crystal; space group; functional; result
Ca4Se3S; R3m; r²SCAN+rVV10; atomic volume 33.8 A^3/atom
MnFeB₂; #26; DFT (r2SCAN); E_f -0.37 eV per atom